When substitutional Si on the Ga site near the interface of Si₃N₄ on the polar faces of GaN (1.5 Å deep in GaN from interface 2, the N-polar (000-1) face of GaN in contact with Si₃N₄, 4-fold N coordinated) is calculated with HSE06 (remark: one site in one model; shallow levels aren't counted), the equilibrium defect charge state across the full band gap of GaN is 1 e.